DFT results

Calculations on neutral tin on the silicon site (Sn_Si) (site 2 of 4) in Si₂GeSn (Pmm2, no. 25) (32-atom cell, from the pure elements) with PBEsol yield a defect formation energy of 0.14 eV.
Calculations on a neutral Ni-on-Mg antisite (next to 10 Mg, 1 Ni and 1 Sn) in Mg14NiSn (P-6m2) (32-atom cell, from the pure elements) with vdW-DF2 (remark: doubtful: it includes the strain energy of another functional's geometry) yield a defect formation energy of -0.19 eV.
Calculations on the neutral arsenic vacancy (V_As) in Ag₂SnAsSe₄ (P1, no. 1) (32-atom cell, from the pure elements) with PET-MAD-S 1.6 (machine-learned potential) yield a defect formation energy of 0.58 eV.
With PBEsol, we obtain for the neutral barium vacancy (V_Ba) in BaSe₃ (Pc, no. 7) (32-atom cell, Se-rich) (remark: doubtful) a defect formation energy of 1.64 eV.
Calculations on neutral titanium on the aluminum site (Ti_Al) in Ti₃AlCN MAX phase (P3̄m1, no. 164) (48-atom cell, from the pure elements) with PET-OMat-S (machine-learned potential) yield a defect formation energy of 0.87 eV.
With r2SCAN, we obtain for the neutral zirconium vacancy (V_Zr) (site 2 of 2) in Hf₃Zr₄N₇ (R3, no. 146) (28-atom cell, from the pure elements) (remark: doubtful) a defect formation energy of 1.87 eV.
Calculations on the neutral carbon vacancy (V_C) (next to 2 Ta and 4 Zr) in Zr₂Ta₂WC₅ (C2/m, no. 12) (30-atom cell, from the pure elements) with r2SCAN+SOC (remark: doubtful: it includes the strain energy of another functional's geometry) yield a defect formation energy of 0.70 eV.
With HSE06, we obtain for neutral copper on the indium site (Cu_In) in NbCuIn₂ (P4/mmm, no. 123) (32-atom cell, from the pure elements) (remark: doubtful: it includes the strain energy of another functional's geometry) a defect formation energy of 0.32 eV.
Calculations on neutral tellurium on the tantalum site (Te_Ta) (next to 6 Se) in Ta₂W₂Se₇Te (Pm, no. 6) (24-atom cell, from the pure elements) with r2SCAN (remark: doubtful: it includes the strain energy of another functional's geometry) yield a defect formation energy of 5.42 eV.
With HSE06, we obtain for the neutral zinc vacancy (V_Zn) (4-fold site) in Zr₂Zn₃ (P4/mbm, no. 127) (30-atom cell, Zr-rich) (remark: doubtful: it includes the strain energy of another functional's geometry) a defect formation energy of 1.88 eV.
With WC, we obtain for a neutral Hf-on-Ti antisite (site 1 of 2) in HfTi3O8 (Immm) (36-atom cell, from the pure elements) (remark: doubtful: it includes the strain energy of another functional's geometry) a defect formation energy of -1.09 eV.
With HSE06+D3(BJ), we obtain for the neutral sulfur vacancy (V_S) in TiPt₂S₂Se₄ (P3̄m1, no. 164) (36-atom cell, from the pure elements) (remark: doubtful: it includes the strain energy of another functional's geometry) a defect formation energy of 2.88 eV.
With r2SCAN, we obtain for a neutral hydrogen interstitial defect (Hᵢ) in La₃GaO (P4/mmm, no. 123) (25-atom cell, from the pure elements) a defect formation energy of -0.61 eV.
Calculations on the neutral antimony vacancy (V_Sb) (site 1 of 2) in GaAl₅As₄Sb₂ (P3m1, no. 156) (48-atom cell, from the pure elements) with MACE-MPA-0 (machine-learned potential) yield a defect formation energy of 2.21 eV.
With SCAN+rVV10, we obtain for a neutral In vacancy (site 6 of 6) in In6Al2P7Sb (R3m) (48-atom cell, from the pure elements) (remark: doubtful: it includes the strain energy of another functional's geometry) a defect formation energy of 4.11 eV.
Calculations on the neutral aluminum vacancy (V_Al) (site 2 of 5) in InAl₇N₈ (Cm, no. 8) (32-atom cell, from the pure elements) with r2SCAN yield a defect formation energy of 9.02 eV.